First-principles data

1. Ag3CuS2 in I41/a, +1.6% biaxial strain in the (001) plane: SevenNet-0 (machine-learned potential) total energy per atom referenced to zero strain 1.231 meV atom⁻¹, mean biaxial stress (tension positive) 0.624 GPa